formula; space group; functional; arithmetic mean of the Voigt and Reuss shear moduli [GPa]; VRH-averaged elastic modulus E [GPa]; highest zone-center phonon frequency of the computed cell [1/cm]; mixing enthalpy with respect to I41/amd BaCu2O2 and I41/amd SrCu2O2 [meV atom⁻¹]; ν_H; longitudinal acoustic velocity (polycrystalline average) [km/s]
BaSrCu4O4; I-4m2; PET-OMAD-S (machine-learned potential); 24.39; 66.04; 595.6; 7.522; 0.354; 4.270